First-principles data

- InGaZnO4 (P2/m), W on In's site next to a vacancy of Ga, Ga and Zn ordered in rows, charge +2, spin 1, on the In site with 6 O at a mean 2.19 Å, about C1 symmetry, nucleus: W with 7 O at 1.79 to 2.44 Å, part of the defect, 4.5 Å from the atom with the most spin: DD-PBE0 on HSE06 geometries net spin on the atom (in its Voronoi cell) 0.000 electrons